## α-Al2O3 (space group R-3c), As on Al's site, neutral, 1e20 defects/cm³, 300 K, relaxation-time approximation
PBEsol (partly with r²SCAN force constants) + T-matrix and Boltzmann transport results
remark: the same calculation in r2SCAN missed its lab check
phonon frequency (below which 50% of the heat is carried): 3.9 THz
phonon mean free path (below which 50% of the heat is carried): 44 nm

## 3C-SiC, I_C, charge state +3, free-carrier scattering neglected, defect concentration 1 × 10²⁰ cm⁻³, T = 300 K, RTA
PBEsol (partly with r²SCAN force constants) + T-matrix and Boltzmann transport results
remark: the same calculation in r2SCAN missed its lab check on dopants that give free carriers; the defect's scattering is probably a little low; may not be converged in the phonon mesh; from a small supercell, whose images affect the defect strongly
phonon frequency (below which 50% of the heat is carried): 2.6 THz
phonon mean free path (below which 50% of the heat is carried): 320 nm

## wurtzite AlN, Na_i, charge state +1, free-carrier scattering neglected, defect concentration 1 × 10²⁰ cm⁻³, T = 300 K, RTA
PBEsol (partly with r²SCAN force constants) + T-matrix and Boltzmann transport results
remark: the same calculation in r2SCAN missed its lab check on dopants that give free carriers; the defect's scattering is probably a little low
phonon frequency (below which 50% of the heat is carried): 3.7 THz
phonon mean free path (below which 50% of the heat is carried): 490 nm

## monoclinic Ga2O3, O vacancy, RTA at 300 K, 1×10²⁰ cm⁻³ defects in the +2 charge state, three-coordinate oxygen site bonded to two octahedral gallium atoms, without scattering by free carriers
HSE06 (partly with r²SCAN force constants) + T-matrix and Boltzmann transport results
remark: the same calculation in r2SCAN missed its lab check on dopants that give free carriers; the defect's scattering is probably a little low; a lower structure may have been missed; this charge state may not be the stable one
phonon frequency (below which 50% of the heat is carried): 2.1 THz
phonon mean free path (below which 50% of the heat is carried): 56 nm

## wurtzite BeO (space group P6_3mc, no. 186), Si_Be, charge state +2, free-carrier scattering neglected, defect concentration 1 × 10²⁰ cm⁻³, T = 300 K, RTA
PBEsol (partly with r²SCAN force constants) + T-matrix and Boltzmann transport results
remark: the same calculation in r2SCAN missed its lab check on dopants that give free carriers; the defect's scattering is probably a little low; the force constants are rough
phonon frequency (below which 50% of the heat is carried): 7.0 THz
phonon mean free path (below which 50% of the heat is carried): 73 nm

## diamond cubic Si, K_i, charge state +1, free-carrier scattering neglected, defect concentration 1 × 10²⁰ cm⁻³, T = 300 K, RTA
PBEsol (partly with r²SCAN force constants) + T-matrix and Boltzmann transport results
remark: the same calculation in r2SCAN missed its lab check on dopants that give free carriers
phonon frequency (below which 50% of the heat is carried): 1.5 THz
phonon mean free path (below which 50% of the heat is carried): 1800 nm

## cubic C (space group Fd-3m, no. 227), Sc_C, charge state +1, free-carrier scattering neglected, defect concentration 1 × 10²⁰ cm⁻³, T = 300 K, RTA
r²SCAN + T-matrix and Boltzmann transport results
remark: this method missed its lab check on dopants that give free carriers; rough, as its electronic state depends on the k-points
phonon frequency (below which 50% of the heat is carried): 5.9 THz
phonon mean free path (below which 50% of the heat is carried): 530 nm

## baddeleyite (ZrO2), Sn_Zr, 1e20 neutral defects per cm³ at 300 K, in the relaxation time approximation
r²SCAN + T-matrix and Boltzmann transport results
remark: this method missed its lab check; the host's anharmonic force constants fit less well than usual
phonon frequency (below which 50% of the heat is carried): 2.9 THz
phonon mean free path (below which 50% of the heat is carried): 22 nm

## zinc-blende GeSi, Fe_Ge, RTA, T = 300 K, defect concentration 1×10²⁰ cm⁻³, charge state 0, ordered model
PBEsol (partly with r²SCAN force constants) + T-matrix and Boltzmann transport results
remark: the same calculation in r2SCAN missed its lab check; from a small supercell, whose images affect the defect strongly; the real, disordered material conducts heat much less well
phonon frequency (below which 50% of the heat is carried): 1.6 THz
phonon mean free path (below which 50% of the heat is carried): 810 nm

## β-Si3N4 (space group P63/m), interstitial B, charge +1, no free-carrier scattering, 1e20 defects/cm³, 300 K, relaxation-time approximation
r²SCAN + T-matrix and Boltzmann transport results
remark: this method missed its lab check on dopants that give free carriers; the defect's scattering is probably a little low; this method makes the pure crystal's conductivity far too high
phonon frequency (below which 50% of the heat is carried): 3.4 THz
phonon mean free path (below which 50% of the heat is carried): 430 nm

## B1 MgO, C_O, RTA at 300 K, 1×10^20 uncharged defects per cm³, each with 2 unpaired electrons
r²SCAN + T-matrix and Boltzmann transport results
remark: this method missed its lab check; leaves out scattering by the defect's spin or reorientation; the change in the bonds probably reaches beyond the atoms calculated
phonon frequency (below which 50% of the heat is carried): 6.1 THz
phonon mean free path (below which 50% of the heat is carried): 32 nm

## zinc-blende GaAs, P_Ga, charge state +1, 1 unpaired electron, free-carrier scattering neglected, defect concentration 1 × 10²⁰ cm⁻³, T = 300 K, RTA
PBEsol (partly with r²SCAN force constants) + T-matrix and Boltzmann transport results
remark: the same calculation in r2SCAN missed its lab check on dopants that give free carriers; the defect's scattering is probably a little low; leaves out scattering by the defect's spin or reorientation; from a small supercell, whose images affect the defect strongly
phonon frequency (below which 50% of the heat is carried): 1.4 THz
phonon mean free path (below which 50% of the heat is carried): 98 nm

## cubic AlAs, C_Al, charge state -1, free-carrier scattering neglected, defect concentration 1 × 10²⁰ cm⁻³, T = 300 K, RTA
r²SCAN + T-matrix and Boltzmann transport results
remark: this method missed its lab check on dopants that give free carriers; the defect's scattering is probably a little low
phonon frequency (below which 50% of the heat is carried): 1.9 THz
phonon mean free path (below which 50% of the heat is carried): 160 nm

## rutile SnO2, P_O, q = +5, P relaxed off-site to a vacancy–interstitial-like geometry, no electron–phonon scattering, defect density 1e20 cm⁻³, T = 300 K, relaxation time approximation
r²SCAN + T-matrix and Boltzmann transport results
remark: this method missed its lab check on dopants that give free carriers; the defect's scattering is probably a little low; its structure depends on the supercell's size
phonon frequency (below which 50% of the heat is carried): 2.2 THz
phonon mean free path (below which 50% of the heat is carried): 31 nm

## rhombohedral ZnInGaO4 (space group R3m, no. 160), O vacancy, ordered cell, site: O, coordination: 1 Ga + 3 In, charge: 0, defect conc.: 1E+20 cm-3, temp.: 300 K, relaxation-time approx.
r²SCAN + T-matrix and Boltzmann transport results
remark: this method missed its lab check; the real, disordered material conducts heat much less well; a lower structure may have been missed; this charge state may not be the stable one
phonon frequency (below which 50% of the heat is carried): 1.3 THz
phonon mean free path (below which 50% of the heat is carried): 270 nm

## hexagonal GaN, P_Ga, charge state +2, free-carrier scattering neglected, defect concentration 1 × 10²⁰ cm⁻³, T = 300 K, RTA
HSE06 (partly with r²SCAN force constants) + T-matrix and Boltzmann transport results
remark: the same calculation in r2SCAN missed its lab check on dopants that give free carriers; the defect's scattering is probably a little low
phonon frequency (below which 50% of the heat is carried): 2.2 THz
phonon mean free path (below which 50% of the heat is carried): 980 nm

## bixbyite In2O3 (space group Ia-3, no. 206), Cl_O, charge state +1, free-carrier scattering neglected, defect concentration 1 × 10²⁰ cm⁻³, T = 300 K, RTA
PBEsol (partly with r²SCAN force constants) + T-matrix and Boltzmann transport results
remark: the same calculation in r2SCAN missed its lab check on dopants that give free carriers; the defect's scattering is probably a little low
phonon frequency (below which 50% of the heat is carried): 1.4 THz
phonon mean free path (below which 50% of the heat is carried): 120 nm

## cubic BAs (space group F-43m), vacancy on B's site, charge -3, no free-carrier scattering, 1e20 defects/cm³, 300 K, relaxation-time approximation
HSE06 (partly with r²SCAN force constants) + T-matrix and Boltzmann transport results
remark: the same calculation in r2SCAN missed its lab check on dopants that give free carriers; from a small supercell, whose images affect the defect strongly; a lower structure may have been missed; this charge state may not be the stable one
phonon frequency (below which 50% of the heat is carried): 1.9 THz
phonon mean free path (below which 50% of the heat is carried): 760 nm

## α-Ge, B_Ge, charge state -1, free-carrier scattering neglected, defect concentration 1 × 10²⁰ cm⁻³, T = 300 K, RTA
HSE06 (partly with r²SCAN force constants) + T-matrix and Boltzmann transport results
remark: the same calculation in r2SCAN missed its lab check on dopants that give free carriers; from a small supercell, whose images affect the defect strongly
phonon frequency (below which 50% of the heat is carried): 1.3 THz
phonon mean free path (below which 50% of the heat is carried): 740 nm

## cubic BN (space group F-43m, no. 216), Li_i, charge state +1, free-carrier scattering neglected, defect concentration 1 × 10²⁰ cm⁻³, T = 300 K, RTA
HSE06 (partly with r²SCAN force constants) + T-matrix and Boltzmann transport results
remark: the same calculation in r2SCAN missed its lab check on dopants that give free carriers; the defect's scattering is probably a little low
phonon frequency (below which 50% of the heat is carried): 8.9 THz
phonon mean free path (below which 50% of the heat is carried): 410 nm

## monoclinic HfO2 (space group P2_1/c, no. 14), As_O, threefold O site, charge -1, As relaxed off the site, no free-carrier scattering, 1e20 defects/cm³, 300 K, relaxation-time approximation
PBEsol (partly with r²SCAN force constants) + T-matrix and Boltzmann transport results
remark: the same calculation in r2SCAN missed its lab check on dopants that give free carriers; the defect's scattering is probably a little low; the host's anharmonic force constants fit less well than usual
phonon frequency (below which 50% of the heat is carried): 2.0 THz
phonon mean free path (below which 50% of the heat is carried): 32 nm

## wurtzite ZnO (space group P63mc), 300 K, relaxation-time approximation
PBEsol (partly with r²SCAN force constants) + Boltzmann transport (3- and 4-phonon and isotope scattering) results
phonon frequency (below which 10% of the heat is carried): 0.85 THz
phonon frequency (below which 50% of the heat is carried): 2.1 THz
phonon frequency (below which 90% of the heat is carried): 4.7 THz